DFT results

When Lu3As2Te [Immm, No. 71] is calculated with r²SCAN, the phonon-limited resistivity at 300 K along the most conductive direction (r2SCAN) is 17.85 uOhm cm, the r2SCAN electrical resistivity anisotropy ratio (max/min) is 1.09, the r2SCAN electron-phonon resistivity at 77 K in the Ziman approximation is 3.52 uOhm cm, the temperature coefficient of the phonon-limited resistivity at 300 K in r2SCAN is 0.351 % per K, the r2SCAN Drude scattering time τ at 300 K is 14.4 fs and the ħω_p (r²SCAN) is 4.24 eV.
When Cu2Be [I4/mmm] is calculated with r²SCAN, the phonon-limited resistivity at 300 K along the most conductive direction (r2SCAN) is 3.71 uOhm cm, the r2SCAN electrical resistivity anisotropy ratio (max/min) is 1.4, the r2SCAN electron-phonon resistivity at 77 K in the Ziman approximation is 0.53 uOhm cm, the temperature coefficient of the phonon-limited resistivity at 300 K in r2SCAN is 0.40 % per K, the electron mean free time in the Drude model at 300 K is 15.8 fs and the ħω_p (r²SCAN) is 8.68 eV.
We ran r²SCAN on InZr4C2S [P-6m2, No. 187] and found that its phonon-limited resistivity at 300 K along the most conductive direction (r2SCAN) is 15.32 uOhm cm, its r2SCAN electrical resistivity anisotropy ratio (max/min) is 2.96, its r2SCAN electron-phonon resistivity at 77 K in the Ziman approximation is 2.37 uOhm cm, its temperature coefficient of the phonon-limited resistivity at 300 K in r2SCAN is 0.40 % per K, its r2SCAN Drude scattering time τ at 300 K is 27.8 fs and its ħω_p (r²SCAN) is 2.99 eV.
We ran r²SCAN on Ti3N2 [Immm, No. 71] and found that its phonon-limited resistivity at 300 K along the most conductive direction (r2SCAN) is 16.11 uOhm cm, its r2SCAN electrical resistivity anisotropy ratio (max/min) is 2.85, its r2SCAN electron-phonon resistivity at 77 K in the Ziman approximation is 2.10 uOhm cm, its temperature coefficient of the phonon-limited resistivity at 300 K in r2SCAN is 0.446 % per K, its r2SCAN Drude scattering time τ at 300 K is 11.3 fs and its ħω_p (r²SCAN) is 4.04 eV.